r²SCAN+rVV10 run on tetragonal (P42/nmc) Hf₀.₅Zr₀.₅O₂ co-doped with La on 3.12% and Gd on 3.12% of the cation sites, with compensating vacancies on 1.56% of the O sites, zero external stress, random alloy modelled by one Hf₁₅Zr₁₅LaGdO₆₃ SQS (remark: not checked against measurements; the tetragonal cell is distorted, and is tetragonal only on average; the cell is held, and may deform if free) finished: one third of the trace of the optical dielectric tensor = 4.86
DFT (PBEsol) run on tetragonal (P42/nmc) ZrO₂ co-doped with La on 6.25% and Al on 6.25% of the cation sites, with compensating vacancies on 3.12% of the O sites, zero external stress, random alloy modelled by one Zr₂₈La₂Al₂O₆₂ SQS (remark: not checked against measurements; the tetragonal cell is distorted, and is tetragonal only on average) finished: one third of the trace of the optical dielectric tensor = 5.38